{"compound": "bare ruthenium(0001)", "system": "reaction Ru(tmm)(CO)3 → Ru(tmm)(CO)2* + CO* (Ru(tmm)(CO)3 = tricarbonyl(trimethylenemethane)ruthenium) at a full inhibitor layer of ethanol (bound by EtOH → C2H5O* + ½ H2; 5.7 per nm²), surface cell area 1.57 nm²", "method": "rev-vdW-DF2//r²SCAN+rVV10", "remark": "not checked against measurements; the inhibitors move aside, over an unknown barrier", "ΔE_rxn (separated reactants → adsorbed products) [eV]": -1.14}
{"compound": "Mo2Ni6P3", "space_group": "#59", "system": "r²SCAN geometry, a < c < b setting", "method": "r²SCAN + Boltzmann transport with a constant relaxation time", "remark": "this method missed its lab check on Hall coefficients for a constant mean free path", "normal Hall coefficient at 295 K (low field along a, negative for n-type conduction) [×10⁻¹⁰ m³/C]": 0.364, "ordinary low-field Hall coefficient R_H for B ∥ b at 295 K (negative for electrons) [×10⁻¹⁰ m³/C]": 7.28, "weak-field ordinary Hall constant at 295 K for a c-axis field (positive if hole-like) [×10⁻¹⁰ m³/C]": 2.55, "ordinary ⟨R_H⟩ (295 K, B → 0, orientation average) [×10⁻¹⁰ m³/C]": 3.40}